Calculated properties

At the r2SCAN level, an In atom (neighbours O at 2.03, 2.09, 2.20, 2.24 and 2.34 Å; nearest metal Zn at 2.88 Å; 2.65 Å from the defect) at interstitial H (charge +1; as a hydroxyl; nearest metals Zn at 2.5 Å, Zn at 2.6 Å, In at 2.7 Å, Zn at 2.9 Å and Zn at 3.0 Å) in amorphous InGaZnO4 (cooled at 3 K/ps) (remark: such values missed their lab check, which had only other elements; a learned potential made the glass) shows a quadrupole coupling C_Q of ¹¹⁵In of -320 MHz and a field-gradient asymmetry η of 0.19.